First-principles data

CaNb₂Ru₃ (P4/mmm, no. 123), substitutional Mo on the Nb site, substituted fraction x = 1/8; OFR2 (remark: doubtful: it includes the strain energy of another functional's geometry); substitution energy: 1.33 eV
ZrCd(110) slab (P4/nmm, no. 129), 8.7 Å thin film; r2SCAN+rVV10; E_surf: 1.60 J/m2
WMoSSe3, neutral Se vacancy (site 2 of 3) in a sheet, 36-atom cell; HSE06 (remark: doubtful); CBM depth below vacuum: 4.31 eV
CaAu₂Al(100) slab (Pnma, no. 62), 7.5 Å thin film; PBEsol; electronic density of states near the Fermi level (within about 0.2 eV): 0.561 states/eV per atom
La₆Sc₃CoPt₅ (Cmmm, no. 65), dopants close together; r2SCAN+SOC (remark: doubtful: it includes the strain energy of another functional's geometry); E(pair) − E(isolated defects): 0.044 eV
ZrTeSe₄ (P2/m, no. 10), two-dimensional structure, 2 monolayers; LDA; ionisation energy: 5.87 eV
B2 PdIn, substitutional Fe on the Pd site, 6.25% Fe substitution; mTASK (remark: doubtful); total spin magnetic moment of the cell: 2.788 Bohr magnetons
Al₃GaTi₂O₁₀ (Cm, no. 8); r2SCAN; V/N: 10.4 A^3/atom
AuSnBi (P3m1, no. 156), substitutional Li on the Sn site, substituted fraction x = 1/9; rMS-RPBEl (remark: doubtful: it includes the strain energy of another functional's geometry); substitution energy: -0.11 eV
MnCoGe (P31m, no. 157), neutral Ge vacancy (next to 6 Co and 3 Mn), 27 atoms per supercell, pure elements as reference; r2SCAN (remark: doubtful: it relaxed to a cell whose proportions differ from the given one's by over 8%); defect formation energy: 1.75 eV
Co3PdNi (R3m); r2SCAN; magnetization M: 1.30 μB/atom
Sr₃GeO (Pnma, no. 62); HSE06 (remark: doubtful: it includes the strain energy of another functional's geometry); ΔE_f: -1.46 eV per atom
BaMgAsF(100) slab (P4/nmm, no. 129), 8.7 Å thin film; N12-SX; ionisation energy: 3.83 eV
Pd₃ZnIn₂(101) slab (P4/mmm, no. 123), 12.0 Å thin film; r2SCAN+SOC; WF: 4.30 eV
TaB₂ (P3̄m1, no. 164), substitutional Re on the Ta site, substituted fraction x = 1/18; r2SCAN; lattice constant a: 3.082 angstrom; c: 3.317 angstrom; ⟨d⟩ from the doped site to its 12 NNs: 2.425 angstrom; per-atom volume change ΔV/V_0: -0.258 %
Ta2IrGa3 (P63/mmc), Nb substituting for Ta, 1 in 12; r2SCAN; lattice constant a: 5.110 angstrom; c: 8.055 angstrom; ⟨d⟩ from the doped site to its 16 NNs: 2.993 angstrom; per-atom volume change ΔV/V_0: 0.085 %